[r2SCAN] Al3 Ru1 Sc2 in P6_3/mmc, V_Al^{0}, Al-rich: defect formation enthalpy ΔH_f = 2.67 eV
[r2SCAN] Fe3 Hf2 Sc1 in P4/mmm, (101) facet, HfFe-terminated, with ScFe beneath: γ_surf = 2.81 J m-2
[PBE0] hexagonal La2O3 in P-3m1, Ge_La–Y_La center (remark: the host may rearrange around Ge_La–Y_La(-3)): E_bind (Ge_La^{-3} + Y_La^{0} → (Ge_La-Y_La)^{-3}, positive = bound) = 0.15 eV
[r2SCAN with HSE06 band edges] BaZrF6 in Cmme, Er on Ba's site (remark: further charges may be stable): 300 K emission peak width (FWHM) for capture of a VBM hole by the 0 charge state = 0.80 eV
[r2SCAN] arsenopyrite-type RuSbTe, (100) facet, Te-terminated, with Ru beneath: work function = 4.78 eV
[r2SCAN] diamond cubic Si in Fd-3m, Al on Si's site next to Au on Si's site: (+1/0) CTL above the VBM = 0.06 eV, (0/-1) CTL above the VBM = 0.42 eV, (-1/-2) CTL above the VBM = 0.80 eV
[DD-RSH-CAM] Ga1 O5 Sr1 Ta1 in C2/c, V_O, site 8f at 0.2 0.44 0.91 (remark: further charges may be stable): (+2/0) CTL above the VBM = 4.55 eV, (+2/0) CTL below the CBM = 2.26 eV
[r2SCAN] filled skutterudite PrFe4Sb12, (110) facet, terminated by half a plane of Sb, with Sb beneath and, on the other side, terminated by half a plane of Sb, with Fe2Sb2 beneath: average surface formation energy = 0.82 J m-2, isotropic part of the mean tensile surface stress = 0.1 N/m
[r2SCAN] rutile TaO2 in P4_2/mnm, (100) facet, O-terminated, with Ta beneath: work function = 4.42 eV
[r2SCAN+rVV10 with HSE06 band edges] Mg3ZnTe4 in P-43m, V on Mg's site, in the growth that favours it most: energy of defect formation with the Fermi level at the gap centre = 1.19 eV
[HSE06] beta-GaS in P6_3/mmc, V_Ga (remark: further charges may be stable): (-1/-3) CTL above the VBM = 2.31 eV, (-1/-3) CTL below the CBM = 0.09 eV
[HSE06] Se1 Zn1, Cl_Se–V_Se center (remark: the host may rearrange around Cl_Se–v_Se(0)): E_bind (neutral pair from neutral constituents, positive = bound) = 0.63 eV
[r2SCAN] Si2 Ta1 in I4/mmm, (101) facet, Si-terminated, with Ta beneath: mean tensile surface stress (τ_11 + τ_22)/2 = 0.7 N/m
[PBE0] β-Ga2O3, Be_Ga–Fe_Ga center: (+1/0) CTL above the VBM = 1.22 eV, (0/-1) CTL above the VBM = 1.69 eV, (-1/-2) CTL above the VBM = 4.53 eV
[r2SCAN] Au2 P3 in C2/m, (111) facet, terminated by half a plane of Au, with P beneath: work function = 5.12 eV
[r2SCAN] YIrSi2 in Immm, (001) surface, ending in half a plane of Y over 2 Si: γ_surf = 1.55 J m-2